DFT results

* the reaction CH3OH* + Cl* → CH3O* + HCl* on Ru(0001): r2SCAN+rVV10//rev-vdW-DF2 (remark: the same calculation in rev-vdW-DF2 missed its lab check; only an estimate, as no saddle converged) activation energy E<sub>a</sub> (reference: reactants adsorbed separately) 1.51 eV
* reaction CH<sub>3</sub>OH* + F* → CH<sub>3</sub>O* + HF* on the Mo(321) surface: RPBE//rev-vdW-DF2 activation energy E<sub>a</sub> (reference: reactants adsorbed separately) 0.78 eV